Calculated properties

Ag₂InTaO₅ (P4mm, No. 99), under an applied pressure of 15 GPa by GGA-PBE -> density of states within about 0.2 eV of the Fermi energy 0.076 states/eV per atom
Sr₂AsF (P4/mmm, No. 123), (001) biaxial strain, ε = -3% by GGA-PBEsol (remark: without LO-TO splitting) -> highest phonon wavenumber at q = 0 (without LO–TO splitting) 303 1/cm